[PET-OMat-S+D3(BJ) (machine-learned potential)] Hg3Al3S3I2Br in P31m, no. 157: isotropic shear modulus μ (Hill approximation) = 11.05 GPa, aggregate Young's modulus Y (VRH) = 27.85 GPa, highest phonon frequency at q = 0 for the cell used in the calculation = 484.8 1/cm, mixing energy relative to HgAlSBr and HgAlSI in the P3m1 structure = -3.131 meV per atom, ν_VRH = 0.261, polycrystalline longitudinal elastic wave velocity vl = 2.515 km s⁻¹
[DFT-r2SCAN] rhombohedral BaTiO3, at 5 GPa (remark: doubtful: two programs disagree under PBEsol): isotropic shear modulus μ (Hill approximation) = 75.08 GPa, aggregate Young's modulus Y (VRH) = 193.4 GPa, ν_VRH = 0.288, polycrystalline longitudinal elastic wave velocity vl = 6.381 km s⁻¹, transverse sound velocity vt of the polycrystalline aggregate = 3.483 km s⁻¹, Debye temperature derived from elastic moduli = 498.1 K [measured: BaTiO3 (P4mm) at ambient pressure: Young's modulus 110 GPa, Poisson's ratio 0.3 (ceramic, poled, 5.55 g/cm3), longitudinal speed of sound 5.65 km/s (density 5.5 g/cm3), transverse speed of sound 3160 m/s (298 K, poled ceramic, constant D); BaTiO3 (tetragonal, P4mm) at ambient pressure: shear modulus 67 GPa (polycrystal, 293 K)]